First-principles data

thermal ALD of CoSi2 on Si-terminated CoSi2(111) from Co(EtCp)2, then SiCl4, then H2, doses: 10 Pa for 2 s then 100 Pa for 10 s then 100 Pa for 10 s, with 5 s purges / a mean-field microkinetic model on optB88-vdW//rev-vdW-DF2 (worse than guessing on published processes) (remark: this model missed its lab check; growth from the precursor alone may be false; the model has no sink for the precursor's carbon, so any that stays limits growth; no growth of CoSi2, with solid SiC favoured; that may be false, as this functional puts deposition too far uphill) / net Co deposition per ALD cycle at 200 °C: 0.00 atoms/nm² / net Si deposition per ALD cycle at 200 °C: 0.00 atoms/nm²